Simulation summary

| Compound | Space group | System | Method | Longest distance from Si to its first shell of neighbours [Å] | Change in volume [%] |
|---|---|---|---|---|---|
| SrTiSi₂ | Pmc2₁ | at 8 GPa | PBEsol | 2.634 | -12.54 |